DFT results

When the reaction O-H* + SiHMe(OEt)2 → O-SiHMe(OEt)* + EtOH (first ligand exchange) on amorphous SiO$_2$ with 4.1 OH/nm² (periodic surface cell, 1.45 nm²) is calculated with transition-state theory on ωB97M-V//r2SCAN+rVV10 (remark: r2SCAN+rVV10 missed its lab check on barriers; one patch of a glass that a learned potential made), the log10 of the rate constant of crossing the barrier in s⁻¹ (from the adsorbed state, 100 °C) is -3.9, the log10 of the rate constant of crossing the barrier in s⁻¹ (from the adsorbed state, 200 °C) is -0.4, the log10 of the rate constant of crossing the barrier in s⁻¹ (from the adsorbed state, 300 °C) is 1.9 and the log10 of the rate constant of crossing the barrier in s⁻¹ (from the adsorbed state, 400 °C) is 3.5.
When the reaction BH2* → BH* + H* (decomposition of an adsorbed fragment; the group's H moves to a surface Si atom that is three or more bonds from its site, and its B atom bonds to a surface Si atom that is two bonds from its site) at the two atoms of one dimer (Si-BH2 and Si-H) on otherwise adsorbate-free Si(001)-2×1 at +1.5% in-plane strain (periodic surface cell, 2.44 nm²) is calculated with transition-state theory on HSE06-D3(BJ)//r2SCAN+rVV10 (remark: r2SCAN+rVV10 missed its lab check on barriers; a bare dimer is flat rather than buckled in some state; a spin crossing wasn't calculated; on this stretched face a flat dimer may be lower; other bonds change too; the surface rearranged as it relaxed), the log10 of the rate constant of crossing the barrier in s⁻¹ (400 °C) is -0.6, the log10 of the rate constant of crossing the barrier in s⁻¹ (600 °C) is 2.6, the log10 of the rate constant of crossing the barrier in s⁻¹ (800 °C) is 4.7 and the log10 of the rate constant of crossing the barrier in s⁻¹ (1000 °C) is 6.1.
When the reaction SiH3CH3(g) → SiH2CH3* + H* (dissociative adsorption) at neighbouring atoms of two dimers in one row (bare Ge and bare Ge) on clean Si(001) 2×1 (periodic surface cell, 2.36 nm²) is calculated with transition-state theory on HSE06-D3(BJ)//r2SCAN+rVV10 (remark: r2SCAN+rVV10 missed its lab check on barriers; a state with two lone dangling bonds may have a lower, spin-polarized form), the log10 of the rate constant of crossing the barrier in s⁻¹ (from the adsorbed state, 800 °C) is 9.0 and the log10 of the rate constant of crossing the barrier in s⁻¹ (from the adsorbed state, 1000 °C) is 9.5.